r2SCAN run on Y2Sc3InN6 (space group Pm), neutral Sc vacancy (site 1 of 3), 24-atom cell (remark: doubtful: the moment doesn't fit the electron count, so bands are partly filled on this k-mesh) finished: total magnetic moment per cell = 2.495 Bohr magnetons, largest atomic spin magnetic moment = 0.445 Bohr magnetons
PBEsol run on α-cristobalite SiO2, C_{O} center, dopant: C, 6.25% finished: total magnetic moment per cell = 2 Bohr magnetons, largest atomic spin magnetic moment = 1.003 Bohr magnetons
r2SCAN run on FeIr3 (space group No. 123), Pb_{Ir} center (site 2 of 2), 1 out of 24 (remark: doubtful) finished: total magnetic moment per cell = 0.322 Bohr magnetons
r2SCAN run on Be2PN3 (space group No. 36), Sn_{P} center, 1 out of 6 (remark: doubtful) finished: total magnetic moment per cell = 0.333 Bohr magnetons, largest atomic spin magnetic moment = 0.045 Bohr magnetons
DD-RSH-CAM run on KBiS2 (space group No. 164), Bi_{S}× center, 36-atom supercell (remark: doubtful) finished: total magnetic moment per cell = 1 Bohr magnetons
MS1 run on ordered ScSBr0.5I0.5 (space group No. 25), Te_{Br} center, 1 out of 4 finished: total magnetic moment per cell = 0.999 Bohr magnetons, largest atomic spin magnetic moment = 0.429 Bohr magnetons
r2SCAN+rVV10 run on wolframite-type NiMoO4, Au_{Ni} center, 1 out of 4 (remark: not the ground state) finished: total magnetic moment per cell = 6.942 Bohr magnetons, largest atomic spin magnetic moment = 1.658 Bohr magnetons
PBEsol+U run on pseudowollastonite-type SrSiO3, Ni_{Si} center (site 2 of 2), 1 out of 6 finished: total magnetic moment per cell = 4 Bohr magnetons, largest atomic spin magnetic moment = 2.096 Bohr magnetons
rev-vdW-DF2 run on BrCl (space group No. 63), V_{Br}× center, 32-atom supercell (remark: doubtful: the moment doesn't fit the electron count, so bands are partly filled on this k-mesh) finished: total magnetic moment per cell = 0.720 Bohr magnetons, largest atomic spin magnetic moment = 0.081 Bohr magnetons
PBEsol run on ordered Hf0.5Ti1.5SiC3 (space group No. 156), V_{C}× center (site 4 of 6), 48-atom supercell (remark: doubtful) finished: total magnetic moment per cell = 0.396 Bohr magnetons, largest atomic spin magnetic moment = 0.090 Bohr magnetons
LDA run on FeGe2 (space group P42/mnm), neutral C interstitial, 24-atom cell (remark: doubtful: the moment doesn't fit the electron count, so bands are partly filled on this k-mesh) finished: total magnetic moment per cell = 0.694 Bohr magnetons, largest atomic spin magnetic moment = 0.221 Bohr magnetons
LDA run on MnS2O6F2 (space group No. 147), Cu_{i}× center, 33-atom supercell finished: total magnetic moment per cell = 16 Bohr magnetons, largest atomic spin magnetic moment = 4.853 Bohr magnetons
PBEsol run on SrHfO3 (space group No. 63), In_{Sr} center (4-fold site), 1 out of 8 finished: total magnetic moment per cell = 1 Bohr magnetons, largest atomic spin magnetic moment = 0.254 Bohr magnetons
r2SCAN run on Heusler TiCo2Al (space group Fm-3m), Ta substituting for Co, 12.5% Ta (remark: doubtful) finished: total magnetic moment per cell = 6.02 Bohr magnetons
WC run on Bi2Si3O9 (space group P63/m), Au substituting for Si, 1 in 6 finished: total magnetic moment per cell = 1 Bohr magnetons, largest atomic spin magnetic moment = 0.309 Bohr magnetons
r2SCAN+D3(BJ)-ATM run on zinc-blende MgTe, Zr_{Mg} center, 1 out of 16 finished: total magnetic moment per cell = 2 Bohr magnetons, largest atomic spin magnetic moment = 1.297 Bohr magnetons
r2SCAN run on β-Mg2Si, Zr_{Mg} center, 1 out of 32 (remark: doubtful: the moment doesn't fit the electron count, so bands are partly filled on this k-mesh) finished: total magnetic moment per cell = 1.727 Bohr magnetons, largest atomic spin magnetic moment = 0.543 Bohr magnetons
PBEsol+U run on M'-GdTaO4, Hf_{Ta} center, dopant: Hf, 25% finished: total magnetic moment per cell = 27.05 Bohr magnetons, largest atomic spin magnetic moment = 6.847 Bohr magnetons
r2SCAN+D3(BJ) run on ordered MgSn0.5Si0.5N2 (space group No. 17), V_{Sn}× center, 32-atom supercell finished: total magnetic moment per cell = 4 Bohr magnetons, largest atomic spin magnetic moment = 0.746 Bohr magnetons
r2SCAN run on Mg3CdZn2S6 (space group No. 160), V_{Zn}× center (site 2 of 2), 48-atom supercell finished: total magnetic moment per cell = 1.925 Bohr magnetons, largest atomic spin magnetic moment = 0.421 Bohr magnetons
vdW-DF-cx run on Ba2LaTaO6 (space group No. 148), Ir_{Ta} center, 1 out of 4 finished: total magnetic moment per cell = 2 Bohr magnetons, largest atomic spin magnetic moment = 1.081 Bohr magnetons
PBEsol run on CaMn2Bi2 (space group No. 164), Fe_{Mn} center, 1 out of 12 (remark: doubtful: the moment doesn't fit the electron count, so bands are partly filled on this k-mesh) finished: total magnetic moment per cell = 1.223 Bohr magnetons, largest atomic spin magnetic moment = 3.912 Bohr magnetons
PBEsol run on monoclinic LaTaO4, Eu_{La} center, 1 out of 4 finished: total magnetic moment per cell = 6 Bohr magnetons, largest atomic spin magnetic moment = 5.949 Bohr magnetons
SCAN run on ordered BiSeCl0.5I0.5 (space group No. 156), S_{I} center, 1 out of 4 finished: total magnetic moment per cell = 1 Bohr magnetons, largest atomic spin magnetic moment = 0.254 Bohr magnetons